[r2SCAN] PtNiBaP3 in P21/c, #14 (remark: doubtful: it includes the strain energy of another functional's geometry): energy relative to the composition-weighted average of BaPt2P3 and BaNi2P3 in their P21/c forms = 26.85 meV/atom